{"formula": "C₃NTa₂W₂", "sg": "Fmm2, orthorhombic", "xc": "PBEsol", "average distance from C to its 6 nearest neighbors [Å]": 2.214}
{"formula": "CHf₄N₄Zr", "sg": "Imm2, orthorhombic", "xc": "r2SCAN", "average distance from C to its 6 nearest neighbors [Å]": 2.269}